First-principles data

With DFT-PBEsol, we obtain for a v_{Cu}[0] center (next to 12 Cu) in Cu7Ge in Fm-3m, cubic (32-atom simulation cell, Ge-rich chemical potentials) an E_f of 1.0 eV. Calculations on YCo2AlC in Cmcm, orthorhombic with r2SCAN+rVV10 yield a density of states within about 0.2 eV of the Fermi energy of 0.510 states/eV per atom.